First-principles data

Crystal  Space group  System  Theory  Remark  Surface energy σ [J m-2]
Rh₅Sn  C2/m  (010)-oriented surface, 5.8 Å thick film  PET-OMat-S (machine-learned potential)  -  1.94
Sc3Mo4  I4/mmm  (001) surface, 12.6 Å film  hybrid DFT (HSE06)  doubtful: it includes the strain energy of another functional's geometry  0.83
Heusler ScPd₂Sn  Fm3̄m  (110)-oriented surface, 6.9 Å thick film  optB88-vdW  doubtful: it includes the strain energy of another functional's geometry  1.21
YMnSiN  P4/nmm  (100)-oriented surface, 7.2 Å thick film  vdW-DF2  doubtful: it includes the strain energy of another functional's geometry  1.49
CoCrP₂  Pmc2₁  (110)-oriented surface, 8.2 Å thick film  DFT (r2SCAN)  -  1.43
Ti₂CuAl₃  P6₃/mmc  (101̄0)-oriented surface, 4.4 Å thick film  EAM (force field)  -  1.09
MoFe₂Al  Fm3̄m  (110)-oriented surface, 4.1 Å thick film  DFT (LDA)  not the ground state; doubtful: it includes the strain energy of another functional's geometry  2.75
LaGa₃Al  I4mm  (100)-oriented surface, 11.2 Å thick film  hybrid DFT (HSE06)  doubtful: it includes the strain energy of another functional's geometry  0.64
CsCdAs  P4/nmm  (100)-oriented surface, 13.8 Å thick film  DFT (LDA)  doubtful: it includes the strain energy of another functional's geometry  0.44
Lu₂O₂Se  P6₃/mmc  (112̄0)-oriented surface, 5.6 Å thick film  DFT (r2SCAN)  -  1.19
BaWO₄  P2₁/m  (001)-oriented surface, 7.3 Å thick film  SOGGA  doubtful: it includes the strain energy of another functional's geometry  0.38
K₂CuO₂  I4/mmm  (110)-oriented surface, 10.9 Å thick film  SevenNet-0 (machine-learned potential)  -  0.20
SrMgAgSn₂  I4̄m2  (100)-oriented surface, 13.8 Å thick film  PET-OMAD-S (machine-learned potential)  -  0.73
V₅Mn₆Ge  Cmmm  (010)-oriented surface, 18.1 Å thick film  r²SCAN+rVV10  doubtful: it includes the strain energy of another functional's geometry  2.60
Sn4GeTe5  R-3m  (11-20) surface, 6.6 Å film  DFT-PBEsol  doubtful: the cells may differ in a second way, such as a distortion that only some of them made, so their differences needn't come from the stated change  0.46
ordered Mg₀.₅Cd₀.₅S  P4̄m2  (100)-oriented surface, 18.3 Å thick film  DFT (LDA)  doubtful: it includes the strain energy of another functional's geometry  0.60